MnAu12Al6 in R-3 / r2SCAN / magnitude of the Mn spin magnetic moment with spin-orbit coupling: 4.35 μB / net spin magnetisation including spin-orbit coupling: 4.52 μB per formula unit
tantalum disulphide in P6₃/mmc / r2SCAN+rVV10 / magnitude of the Ta spin magnetic moment with spin-orbit coupling: 0.18 μB / net spin magnetisation including spin-orbit coupling: 0.40 μB per formula unit
CoHfB₄ in Cmmm / r2SCAN / magnitude of the Co spin magnetic moment with spin-orbit coupling: 0.39 μB
PtPd₂Fe in P4/mmm / r2SCAN / magnitude of the Fe spin magnetic moment with spin-orbit coupling: 3.34 μB / magnitude of the Pd spin magnetic moment with spin-orbit coupling: 0.33 μB / net spin magnetisation including spin-orbit coupling: 3.97 μB per formula unit
InPd₂U₂ in P4/mbm / r2SCAN / magnitude of the U spin magnetic moment with spin-orbit coupling: 2.18 μB
RuTlCs₂Cl₆ in Fm3̄m / r2SCAN+rVV10 / magnitude of the Ru spin magnetic moment with spin-orbit coupling: 0.74 μB / net spin magnetisation including spin-orbit coupling: 0.99 μB per formula unit
Pt₉PdCr₂ in P4/mmm / r2SCAN / magnitude of the Cr spin magnetic moment with spin-orbit coupling: 3.14 μB / magnitude of the Pd spin magnetic moment with spin-orbit coupling: 0.20 μB
OsGaO₄ in I4₁md / r2SCAN / magnitude of the Os spin magnetic moment with spin-orbit coupling: 1.12 μB
Pt₃Pd₂Fe₄ in C2/m / r2SCAN / magnitude of the Fe spin magnetic moment with spin-orbit coupling: 3.29 μB / magnitude of the Pd spin magnetic moment with spin-orbit coupling: 0.30 μB / magnitude of the Pt spin magnetic moment with spin-orbit coupling: 0.41 μB / net spin magnetisation including spin-orbit coupling: 14.51 μB per formula unit
AmBi₂O₄Br in P4/mmm / r2SCAN / magnitude of the Am spin magnetic moment with spin-orbit coupling: 5.31 μB
Co₂HfP₂ in I4/mmm / r2SCAN / magnitude of the Co spin magnetic moment with spin-orbit coupling: 0.75 μB
PuCaBa₂O₆ in C2/m / r2SCAN / magnitude of the Pu spin magnetic moment with spin-orbit coupling: 0.03 μB